We ran transition-state theory with Eckart tunneling on PW6B95-D3(BJ)//ωB97X-D3(BJ) on the gas-phase oxidative addition of HCl to Mo(C6H6)(CO)2 to form MoH(C6H6)Cl(CO)2 (remark: the same calculation in ωB97M-V missed its lab check on rates; in ωB97M-V at 300 °C it's limited by collisions, so only an upper bound; part of the path wasn't followed, so the barrier may be higher; overstated, as the saddle lies below the reactants; may be far slower at low pressure) and found that its decadic logarithm of the reaction rate constant in cm³ per molecule per second at 100 °C in the high-pressure limit is -9.4, its decadic logarithm of the reaction rate constant in cm³ per molecule per second at 200 °C in the high-pressure limit is -9.4, its decadic logarithm of the reaction rate constant in cm³ per molecule per second at 300 °C in the high-pressure limit is -9.3 and its decadic logarithm of the reaction rate constant in cm³ per molecule per second at 400 °C in the high-pressure limit is -9.3.

When the gas-phase exchange Pt(CH3)2(cod) + Al(CH3)2Cl = Pt(CH3)(cod)Cl + Al(CH3)3 (cod: 1,5-cyclooctadiene) is calculated with transition-state theory with Eckart tunneling on PBE0-D3(BJ)//ωB97X-D3(BJ) (remark: not checked against measurements; part of the path wasn't followed, so the barrier may be higher; overstated, as the saddle lies below the reactants), the decadic logarithm of the reaction rate constant in cm³ per molecule per second at 100 °C in the high-pressure limit is -16.7, the decadic logarithm of the reaction rate constant in cm³ per molecule per second at 200 °C in the high-pressure limit is -16.4, the decadic logarithm of the reaction rate constant in cm³ per molecule per second at 300 °C in the high-pressure limit is -16.3 and the decadic logarithm of the reaction rate constant in cm³ per molecule per second at 400 °C in the high-pressure limit is -16.2.

When the gas-phase reaction RuCp2 + Si(OH)(OSiH3)3 → RuCp(OH) + Si(OSiH3)3(cyclo[CHCHCHCHCH]) (second reactant: a molecular model of a lone silanol; surface modeled: silica) is calculated with transition-state theory with Eckart tunneling on ωB97M-V//ωB97X-D3(BJ) (remark: not checked against measurements; another of the model's groups binds in the highest saddle, which may lie too low), the decadic logarithm of the reaction rate constant in cm³ per molecule per second at 100 °C in the high-pressure limit is -57.7, the decadic logarithm of the reaction rate constant in cm³ per molecule per second at 200 °C in the high-pressure limit is -47.4, the decadic logarithm of the reaction rate constant in cm³ per molecule per second at 300 °C in the high-pressure limit is -41.7 and the decadic logarithm of the reaction rate constant in cm³ per molecule per second at 400 °C in the high-pressure limit is -38.0.

When the gas-phase protolysis Pt(MeCp)(CH3)3 + HBr → Pt(MeCp)(CH3)2Br + CH4 is calculated with transition-state theory with Eckart tunneling on r2SCAN-D4//ωB97X-D3(BJ) (remark: the same calculation in ωB97M-V missed its lab check on rates), the decadic logarithm of the reaction rate constant in cm³ per molecule per second at 100 °C in the high-pressure limit is -25.0, the decadic logarithm of the reaction rate constant in cm³ per molecule per second at 200 °C in the high-pressure limit is -22.6, the decadic logarithm of the reaction rate constant in cm³ per molecule per second at 300 °C in the high-pressure limit is -21.1 and the decadic logarithm of the reaction rate constant in cm³ per molecule per second at 400 °C in the high-pressure limit is -20.0.

When the oxidative addition [Rh(Me-amd)(CO)2] + SiH2Cl2 → [RhH(Me-amd)(SiHCl2)(CO)2] in the gas phase (Me-amd: N,N'-dimethylacetamidinate) is calculated with transition-state theory with Eckart tunneling on ωB97M-V//ωB97X-D3(BJ) (remark: this method missed its lab check on rates; may be far slower at low pressure), the decadic logarithm of the reaction rate constant in cm³ per molecule per second at 100 °C in the high-pressure limit is -20.1, the decadic logarithm of the reaction rate constant in cm³ per molecule per second at 200 °C in the high-pressure limit is -19.2, the decadic logarithm of the reaction rate constant in cm³ per molecule per second at 300 °C in the high-pressure limit is -18.5 and the decadic logarithm of the reaction rate constant in cm³ per molecule per second at 400 °C in the high-pressure limit is -18.0.

We ran transition-state theory with Eckart tunneling on ωB97M-V//ωB97X-D3(BJ) on the gas-phase H/Cl exchange between molybdenocene dihydride and SiCl4, forming Cp2MoHCl and SiHCl3 (remark: not checked against measurements) and found that its decadic logarithm of the reaction rate constant in cm³ per molecule per second at 100 °C in the high-pressure limit is -34.3, its decadic logarithm of the reaction rate constant in cm³ per molecule per second at 200 °C in the high-pressure limit is -30.3, its decadic logarithm of the reaction rate constant in cm³ per molecule per second at 300 °C in the high-pressure limit is -27.6 and its decadic logarithm of the reaction rate constant in cm³ per molecule per second at 400 °C in the high-pressure limit is -25.7.

We ran transition-state theory with Eckart tunneling on ωB97M-V//ωB97X-D3(BJ) on the gas-phase ligand exchange Ti(CH3)Cl3 + Al(N(CH3)2)3 → Ti(N(CH3)2)Cl3 + Al(N(CH3)2)2(CH3) (remark: not checked against measurements; overstated, as the saddle lies below the reactants; the pair may be trapped as a complex) and found that its decadic logarithm of the reaction rate constant in cm³ per molecule per second at 100 °C in the high-pressure limit is -16.5, its decadic logarithm of the reaction rate constant in cm³ per molecule per second at 200 °C in the high-pressure limit is -16.7, its decadic logarithm of the reaction rate constant in cm³ per molecule per second at 300 °C in the high-pressure limit is -16.7 and its decadic logarithm of the reaction rate constant in cm³ per molecule per second at 400 °C in the high-pressure limit is -16.7.

We ran transition-state theory with Eckart tunneling on r2SCAN-D4//ωB97X-D3(BJ) on the gas-phase ligand exchange Rh(EtCp)(chd) + Al(CH3)3 → Rh(CH3)(chd) + Al(EtCp)(CH3)2 (chd: 1,3-cyclohexadiene) (remark: not checked against measurements; in ωB97M-V at 300 °C it's limited by the products' separation, so only an upper bound) and found that its decadic logarithm of the reaction rate constant in cm³ per molecule per second at 100 °C in the high-pressure limit is -33.6, its decadic logarithm of the reaction rate constant in cm³ per molecule per second at 200 °C in the high-pressure limit is -28.1, its decadic logarithm of the reaction rate constant in cm³ per molecule per second at 300 °C in the high-pressure limit is -24.6 and its decadic logarithm of the reaction rate constant in cm³ per molecule per second at 400 °C in the high-pressure limit is -22.0.